DFT results

## Sc$_6$Co$_2$Au in Immm
DFT-r2SCAN results
sizes of spin moments (with spin-orbit coupling, Co): 0.67 μB